Simulation summary

Crystal; Space group; System; Theory; Average distance between the defect Si atom and 4 neighboring O atoms [angstrom]
o-HfO₂; Pca2₁, #29; (Al_Hf + Si_Hf) complex, charge state -1, C1 symmetry; PBEsol at r2SCAN's lattice; 1.674